Simulation summary

HSE06 on r²SCAN+rVV10 geometries gives magnesium-doped wurtzite BeO (25% of cation sites) (cell relaxed to zero stress, single Be36Mg12O48 SQS, lowest-energy polarization inversion path found with no imposed uniformity, 48 f.u.) a computed band gap Eg (at the transition state) of 7.07 eV.
hybrid DFT (HSE06) predicts that a molybdenum-for-indium substitution (MoIn) in cubic Al3 In1 P4 in P-43m, No. 215 (ordered structure, atoms exchanged with the bulk elements) (remark: a hybrid suits this metal reservoir poorly; not checked against measurements) has a formation energy for EF in the middle of the band gap of 2.11 eV, a stable charge state q at midgap EF of 1 e, a defect formation energy at the valence band maximum (q = +1) of 0.91 eV, a defect formation energy at the valence band maximum (q = 0) of 2.27 eV and a defect formation energy at the valence band maximum (q = -1) of 4.16 eV.
RPBE predicts that W substituting for Al at the Σ11 (113)[1-10] symmetric tilt grain boundary in L12 Al3Sc (one solute atom per 1.11 nm²) (remark: not checked against measurements) has an effect of solute on work of separation, per solute atom, Rice-Wang (positive = cohesion-enhancing, negative = embrittling), ground-state solute site on either fracture surface of 0.25 eV.
rev-vdW-DF2 predicts that the band of the O-H stretch of hydrogen-bonded OH bonded to two Al (the lower in wavenumber of 2 such; one mode per cell) at the reacting site after the step O-H* + SiPh(OMe)3 → O-SiPh(OMe)2* + MeOH on hydroxylated (0001) surface of α-Al2O3 at a bridging OH coverage of 15.3 nm⁻² (cell covering 1.4 square nanometres) (remark: the product may have lower forms) has a ⟨d⟩ of the stretching bonds of 0.981 angstrom.
PBEsol + Landauer transport predicts that Co_Ni at the Σ5(210)[001] STGB in NiAl (CsCl structure) (5.45 solute atoms/nm²) (remark: the same calculation in r2SCAN missed its lab check on pure metals' clean boundaries; the solute hardly binds there; the solute's site lies off the boundary plane; what a magnetic solute adds depends strongly on the functional; the functionals differ on the solute's moment; may not be converged; its magnetic state is unsure) has a spin-up specific resistance of 1.97 fΩ m² and a spin-down areal resistance of 2.11 fΩ m².
DFT (PBEsol) gives (Ca, Hf) co-doped layered hexagonal AlN with 16.7% Ca and 16.7% Hf on the cation sites, layers held flat (epitaxially strained to the (0001) plane of the wurtzite phase at +1% biaxial strain, single Al32Ca8Hf8N48 SQS) (remark: the same calculation in HSE06 missed its lab check) a computed band gap Eg (counting any defect levels) of 0.81 eV.
DFT (r2SCAN) gives an In atom (bonded to 6 O; 2.99 Å from the defect) at interstitial H (charge -1; as a hydroxyl; nearest metals In at 2.5 Å, In at 2.5 Å, Zn at 2.5 Å, In at 2.8 Å and In at 3.0 Å) in amorphous phase of In-Ga-Zn-O with 4:1:1 cation stoichiometry (remark: not checked against measurements; a learned potential made the glass; metals trap two of the electrons, and in HSE06 such forms are almost never as stable as charge +1; includes a lasting rearrangement of the glass; without the cell's charged background, about 0.2 eV higher per unit of positive charge; with the core hole its sign may differ) an initial-state In 1s core-level binding energy shift relative to the In average in the defect-free film of -0.32 eV and an initial-state ΔBE(In 1s) vs. the same atom without the defect of 0.27 eV.
DFT (r2SCAN) gives an oxygen interstitial next to an aluminum-for-yttrium substitution (O_i–Al_Y) in cubic yttrium oxide in Ia-3, No. 206 (charge -2, C1 symmetry, local vibrational mode: the 3rd highest of 5, mainly a stretch of O-Al) (remark: its lab check passed, but had no case like this) a Δω_harm (¹⁶O → ¹⁸O at an O site 1.80 Å from the defect Al) of -16.4 1/cm.
ωB97M-V/SMD//B3LYP-D4 gives aqueous-phase Si–O bond scission in the SiO2 cluster model Si(OSiH3)2(OH)-OH by HO2⁻ without O–O cleavage in the anion (3 additional explicit H₂O, etchant at 1 mol L⁻¹, alternative pathway (associative) rather than the lowest found) (remark: this method missed its lab check) an overall free-energy barrier ΔG‡ (25 °C, largest climb from the reactants or any earlier minimum) of 71.7 kJ/mol.
HSE06 on r²SCAN geometries predicts that a Zn atom (bonded to 5 O; to 4 O without the defect; 3.03 Å from the defect) at interstitial H (charge -1; as a hydroxyl; nearest metals Zn at 2.4 Å, Zn at 2.4 Å, Zn at 2.7 Å, Zn at 2.7 Å and Zn at 3.0 Å) in a-In-Zn-O (cation ratio In:Zn = 1:5) (remark: such values missed their lab check; a learned potential made the glass; it may ionize in a larger cell; metals trap two of the electrons, and in HSE06 such forms are almost never as stable as charge +1; includes a lasting rearrangement of the glass; the sign means little, as η is near 1) has a QCC C_Q for Zn-67 of -12.8 MHz.
HSE06 on r²SCAN geometries predicts that an O atom (bonded to 2 In, 1 Ga and 1 Zn at 1.98 to 2.22 Å) in amorphous phase of In-Ga-Zn-O with 2:1:3 cation stoichiometry (undefected host, quenched structure no. 3) (remark: such values missed their lab check; a learned potential made the glass) has a ¹⁷O quadrupole coupling C_Q (eQV_zz/h) of 4.11 MHz.
hybrid DFT (HSE06) predicts that a Si dangling bond (backed by three Si, a centre of the Pb family) with added Cl near the interface of SiO2/Si(110) interface (at a depth of 0.8 Å in the Si from interface 2) (remark: one site in one model; the site was built around H, so may be tight; a lower structure may be missing; not checked against measurements) has a binding energy of Cl relative to a free Cl atom (positive if bound), charge state 0 before and after binding of 2.91 eV, an energy gained on binding a free chlorine atom when the Fermi level lies at the valence band maximum of silicon of 2.74 eV, a Cl binding energy with respect to the isolated atom, Fermi energy at the centre of the Si band gap (positive if binding is favourable) of 2.91 eV and a Cl binding energy with respect to the isolated atom, Fermi energy at the conduction-band edge of Si (positive if binding is favourable) of 2.91 eV.
hybrid DFT (HSE06) predicts that a chlorine-for-carbon substitution next to an aluminum-for-silicon substitution (ClC–AlSi) in 4H-silicon carbide in P63mc, No. 186 (4H polytype, charge +1, spin 1/2, on the hexagonal site of C and the hexagonal site of Si, about Cs symmetry, nucleus: C with 4 Si at 1.86 to 1.90 Å, 4.37 Å from the atom with the most spin, mean of 2 alike) has a smallest-magnitude principal value of the ¹³C hyperfine tensor of 22.3 MHz, a ¹³C hyperfine tensor eigenvalue with the second-largest absolute value of 22.4 MHz, a largest-magnitude principal component of the carbon-13 HFC tensor of 25.7 MHz and a core polarisation term of the ¹³C isotropic HFCC of -0.51 MHz.
HISS predicts that O at an interstitial site near the interface between (11-20)-oriented 4H-SiC and its SiO2 overlayer (3.5 Å into the amorphous SiO2 from interface 1, bonded to 1 O + 1 Si at charge +1, bonded to 2 Si at charge -2, Fermi level at the VBM of 4H-SiC, against O2 molecules) (remark: one site in one model; the defect moves or rebonds away from this site; not checked against measurements) has a formation energy for a defect charge of -1 of 3.38 eV.
transition-state theory on HSE06-D3(BJ)//r²SCAN+rVV10 predicts that the reaction SiH3(g) + H* → SiH4(g) (abstraction by a radical) at a surface C atom on H-covered diamond(110) (1.07 nm² cell) (remark: r2SCAN+rVV10 missed its lab check on barriers) has a log10 of the reaction rate per free site in s⁻¹ from the gas at 1 Torr and 700 °C of 2.9, a log10 of the reaction rate per free site in s⁻¹ from the gas at 1 Torr and 900 °C of 3.3 and a log10 of the reaction rate per free site in s⁻¹ from the gas at 1 Torr and 1100 °C of 3.6.
r²SCAN on r²SCAN+rVV10 geometries gives an N atom (bonded to 2 C and Hf) of intact adsorbed Hf(NEtMe)4 on distorted cubic TaN(100) without adsorbates (adsorbed at a surface density of 0.65 × 10¹⁴ per cm²) (remark: the thin slab distorts; the surface is metastable, as it has a lower form; the hole is probably overscreened in this small cell; a charge-transfer final state, so the main line may lie higher) a Bader charge on N in the core-hole state, including the charge of the hole of -1.19 e and an extra electrons in the adsorbate's Bader volumes with the core hole relative to the ground state (overestimate of charge transfer) of 0.65.
BEEF-vdW on rescaled rev-vdW-DF2 geometries predicts that outward diffusion of O at the Mo/Si-terminated tetragonal MoSi2(110) surface (surface coverage of 5.6 O atoms per nm², 3 per supercell, most weakly adsorbed atom going from its most favorable site no deeper than 2.15 Å to its most favorable surface site, the rest left on the surface) (remark: not checked against measurements; metastable, as a structure with another adatom moved lies lower; a lower minimum on the inner side makes the barrier from there higher; the saddle leads to a state with another adatom moved; not the effective barrier, as the route passes a lower minimum that would trap the atom) has a transition-state energy relative to the initial state, excluding zero-point energy of 0.18 eV.
PBEsol + Kubo-Greenwood predicts that amorphous Mo60Si15C25 (a-Mo60Si15C25) (quenched from the melt, no thermal motion) (remark: the same calculation in r2SCAN missed its lab check on glasses; some light atoms bonded to each other; a learned potential made the glass) has a residual electrical resistivity of 156 micro-ohm cm.
r²SCAN on r²SCAN+rVV10 geometries gives a surface Cu atom (bonded to 9 Cu, and to Ir of the adsorbate; 0.1 Å above the adsorbate-free surface's top heavy atom; one of 4 alike) beside intact adsorbed (1,3-cyclohexadiene)(methylcyclopentadienyl)iridium on bare Cu(111) (coverage 0.67 per nm²) (remark: partly dissociated, with a bond stretched by over 18%) a net Bader charge of the copper atom in the ground state of 0.02 e, a Bader charge on Cu in the core-hole state, including the charge of the hole of 0.51 e and a max–min spread in initial-state Cu 2p3/2 chemical shifts among like atoms of 0.44 eV.
PBEsol on HSE06 geometries predicts that a scandium-for-zirconium substitution next to a chlorine-for-oxygen substitution (ScZr–ClO) in monoclinic zirconia (charge -1, spin 1/2, on the O site with 3 Zr at a mean 2.09 Å, about C1 symmetry, nucleus: Zr with 7 O at 2.07 to 2.28 Å, 3.14 Å from the atom with the most spin) (remark: not checked against measurements) has a ⁹¹Zr nuclear quadrupole coupling constant (NQCC) of -9.45 MHz.
CCSD(T)//ωB97X-D3(BJ) gives gas-phase Fe(NO)2⁺ production via e⁻ + Fe(CO)(NO)2 → Fe(NO)2⁺ + CO + 2e⁻ (remark: not checked against measurements) a thermochemical onset at 0 K of 8.80 eV.
DFT (r2SCAN) predicts that a Zn atom (with a share of the trapped electrons; neighbours O at 1.91, 1.93 and 2.45 Å; nearest metal Ga at 2.39 Å; 2.9 Å from the defect) at interstitial H (charge -1; as a hydroxyl; nearest metals Ga at 2.5 Å, Zn at 2.6 Å, Ga at 2.7 Å, Zn at 2.7 Å and Zn at 2.9 Å) in a-Ga-Zn-O (cation ratio Ga:Zn = 2:1) (remark: not checked against measurements; a learned potential made the glass; metals trap two of the electrons; includes a lasting rearrangement of the glass; without the cell's charged background, about 0.2 eV higher per unit of positive charge; with the core hole its sign may differ) has an initial-state Zn 1s core-level binding energy shift relative to the Zn average in the defect-free film of 0.35 eV and an initial-state ΔBE(Zn 1s) vs. the same atom without the defect of 0.49 eV.
DFT (PBEsol) predicts that a 4-atom Au cluster on monolayer MoSe2 (lowest form found, unreacted with the surface) (remark: the same calculation in r2SCAN+rVV10 missed its lab check) has a binding energy per atom relative to isolated adatoms (positive = bound) of 1.20 eV, a binding energy of one atom to the rest of the adsorbed cluster, relative to an isolated adatom (positive if bound) of 1.94 eV, an excess energy per atom relative to the bulk metal of 1.42 eV, an average binding energy per atom of the supported cluster, free-atom reference (positive = bound) of 2.31 eV and a reaction energy for dissociation into adsorbed fragments of 2 and 2 atoms of 1.34 eV.
rev-vdW-DF2 gives the sublimation CdBr2(s) → CdBr2(g) (layered structure, space group R-3m, 1 formula unit per primitive cell) (remark: this method missed its lab check on differences between like compounds; probably too high, as the crystal has no thermal expansion or disorder; the volume may be wrong, to judge by measurements) a subl. entropy (298 K, 1 bar) of 168 J/(mol K).
r²SCAN+rVV10 predicts that GeH4 adsorbed on bare Pd(111) (coverage 0.95 per nm², reacted: split into GeH (on Pd) and 3 × H (on Pd), 3 Ge-H bonds opened) has a nonlocal correlation contribution to the adsorption energy (dispersion) of -0.36 eV.
PBEsol + Landauer transport predicts that Ag at the (11-23)[1-100] symmetric tilt grain boundary in hcp Ru (substitutional at Ru site, 3.63 solute atoms/nm²) (remark: the same calculation in r2SCAN missed its lab check on pure metals' clean boundaries; may not be converged) has an increase in resistance-area product over the clean boundary of 0.028 fΩ m², a specific resistance of 0.675 fΩ m², a R̄ of 53.9 % and a Landauer–Büttiker conductance per unit area of 0.7981 ×10¹⁵ S/m².
DD-PBE0 on HSE06 geometries gives an oxygen-for-arsenic substitution next to a beryllium-for-gallium substitution (OAs–BeGa) in GaAs (gallium arsenide) (charge -1, spin 1/2, about Cs symmetry, nucleus: Ga with 3 As at 2.46 Å, with the most spin) (remark: this charge is never the stable one; the isotropic part lacks core polarization) a Fermi contact term for ⁶⁹Ga of 1567 MHz and a b(⁶⁹Ga) (axial hf term, A∥ = a + 2b) of 69.8 MHz.
RPBE ΔSCF on r²SCAN+rVV10 geometries predicts that a C atom (in C2H6FSi; bonded to 3 H and Si) of reacted SiMe3F (split into C2H6FSi (on Mo) and CH3 (on Mo)) on clean (110) surface of molybdenum (adsorbed at a surface density of 0.89 × 10¹⁴ per cm²) (remark: its lab check passed, but had no case like this; other products may be lower) has an EB(C 1s) (EF = 0, calibrated to one experimental line) of 284.34 eV.
HSE06 on r²SCAN geometries predicts that an O atom (bonded to 3 In and 1 Zn; 3.47 Å from the defect) at interstitial H (charge -1; as a hydroxyl; nearest metals Zn at 2.6 Å, In at 2.8 Å, Ga at 2.8 Å, In at 2.8 Å and Zn at 2.9 Å) in amorphous In-Ga-Zn oxide (In:Ga:Zn = 3:1:2) (remark: such values missed their lab check; a learned potential made the glass; it may ionize in a larger cell; metals trap two of the electrons, and in HSE06 such forms are almost never as stable as charge +1) has a ¹⁷O quadrupole coupling C_Q (eQV_zz/h) of 4.18 MHz.
DFT (r2SCAN) gives Y-doped polar orthorhombic HfO2 (Pca2₁) with Y on 12.5% of cation sites and charge-compensating vacancies on 3.12% of O sites (polar-phase (111) in-plane lattice, ε∥ = +2%, this phase in its lowest-energy epitaxial orientation, single quasirandom Hf28Y4O62 supercell) (remark: not checked against measurements) a short lattice constant of the pseudocubic cell of 5.119 angstrom, a pseudocubic lattice parameter bpc, with apc ≤ bpc ≤ cpc of 5.147 angstrom and a maximum pseudocubic lattice parameter of 5.292 angstrom.
r²SCAN + T-matrix and Boltzmann transport predicts that a selenium-for-oxygen substitution (SeO) in monoclinic gallium oxide (off-site Se on a threefold O site with two octahedral Ga neighbors, q = +2, 1×10²⁰ cm⁻³ defects, no phonon scattering by free carriers) (remark: this method missed its lab check on dopants that give free carriers; the defect's scattering is probably a little low; the longest shear waves are probably too slow) has a mean phonon relaxation rate due to defect scattering at 1 THz of 2.0 ns⁻¹.
PBEsol on HSE06 geometries predicts that Os on Ga's site in wurtzite GaN in P63mc (charge +2, spin 1/2, about Cs symmetry, nucleus: Ga with 4 N at 1.91 to 2.06 Å, 3.17 Å from the atom with the most spin, mean of 2 alike) (remark: the isotropic part lacks core polarization) has a Fermi contact term for ⁶⁹Ga of 63.9 MHz and a b(⁶⁹Ga) (axial hf term, A∥ = a + 2b) of 7.14 MHz.